- Sc-site Ti at the commensurate Al₃Sc(111)/TaN(0001) heterointerface, with TaN in the WC structure type and Ta-terminated, A = 0.87 nm² per solute, coincidence lattice of 1:4 surface meshes, azimuthal rotation 0°, TaN strained by -1.6% and -1.6%: r²SCAN (remark: not checked against measurements; an idealized interface, with no sites tried inside the TaN; the host has moments that may be an artifact; the conductor would break within itself first) bulk-to-surface segregation energy (substitutional in Al₃Sc to the TaN fracture face, negative when the surface is preferred) 2.06 eV